Calculated properties

Pb2Ru (P4/mmm) | OFR2 | density of states within about 0.2 eV of the Fermi level: 0.539 states/eV per atom | mean Fermi velocity: 4.142 10⁵ m/s
Mn2Ni4PtPd (Pmmm), +2.25% biaxial strain in the (001) plane | MS-PBEl | density of states within about 0.2 eV of the Fermi level: 0.554 states/eV per atom | spin polarisation near the Fermi level: -16.43 % | largest spin moment on one atom: 3.765 μB
Ta2HfSiC4 (P3m1) | HISS | density of states within about 0.2 eV of the Fermi level: 0.396 states/eV per atom | shear modulus (Hill average): 76.45 GPa | Young's modulus (Hill average): 203.9 GPa | elastic constant C11: 333.3 GPa | elastic constant C12: 151.0 GPa | elastic constant C13: 145.7 GPa
Nb3Si2 (P4/mbm), -3% (110) biaxial strain, out-of-plane dimension fixed | r2SCAN | density of states within about 0.2 eV of the Fermi level: 0.630 states/eV per atom | energy relative to the unstrained cell: 47.17 meV/atom | mean in-plane stress, positive in tension: -16.60 GPa
AgAlPbTe4 (I-4) | BEEF-vdW | density of states within about 0.2 eV of the Fermi level: 0.226 states/eV per atom
AgFeO4 (I-4), -0.8% (100) biaxial strain | LDA | density of states within about 0.2 eV of the Fermi level: 0.628 states/eV per atom | spin polarisation near the Fermi level: 58.48 % | largest spin moment on one atom: 0.589 μB
Zr2SnS4Te2 (Cm) | rVV10 | density of states within about 0.2 eV of the Fermi level: 0.257 states/eV per atom
AlWV (P3m1) | HSE06 | density of states within about 0.2 eV of the Fermi level: 0.190 states/eV per atom | mean Fermi velocity: 6.674 10⁵ m/s